At the ωB97X-D3(BJ) level, the SiHCl2N(CH3)2 + HCl → SiCl3N(CH3)2 + H2 protolysis transition state in the gas phase (singlet pathway) shows a forming H–H bond length of 0.90 Å and a forming-bond H-H bond order (Mayer) of 0.48.